[hybrid DFT (HSE06)] ZrLaN2I (space group #11), pressurized to 2 GPa: lowest optical phonon at the zone centre (negative if imaginary) = 52.38 cm⁻¹
[hybrid DFT (HSE06)] Hg2Mg3SSe4 (space group #160): volume = 26.9 Å³ per atom